DFT results

TaNbP2 [Pc], -2% biaxial strain in the (001) plane by PBEsol → frequency of the lowest Γ-point optical mode (negative values denote imaginary frequencies) 141.6 cm^-1
cubic perovskite BaMoO3 [Pm-3m] by r²SCAN → B0 194 GPa
Sn2HfZrO6 [P4mm] by PBEsol → hole effective mass (harmonic mean over directions) 0.502 m0
Ti3AlB [No. 221], -3.6% [110] uniaxial strain, lateral dimensions fixed by MS2 → computed band gap 0.00 eV
RuNiAl2 [No. 123], -3% equibiaxial strain in (001), other strain components zero by PBEsol → near-Fermi-level density of states (DOS, window half-width ≈ 0.2 eV) 0.334 states/eV per atom, average vF 5.583 10⁵ m/s, elastic strain energy 34.04 meV/atom, mean in-plane stress (negative in compression) -15.36 GPa
SnSi2Ge3 [No. 44], -3% [010] uniaxial strain, lateral dimensions fixed by LDA → average nearest-neighbor distance ⟨dNN⟩ 2.383 Å, shortest Si–neighbor distance in the first coordination shell 2.344 Å, longest Si bond length in the first coordination shell 2.395 Å
CuAu-I-type MnNi by PBEsol (remark: doubtful: the run may have ended in a false, metastable or unconverged electronic or spin state) → near-Fermi-level density of states (DOS, window half-width ≈ 0.4 eV) 0.895 states/eV per atom, max. atomic spin moment ms 2.972 μB
La2TiVO6 [P4/mmm] by CHGNet 0.3.0 (machine-learned potential) (remark: without LO-TO splitting) → highest Γ-point phonon frequency 601 cm^-1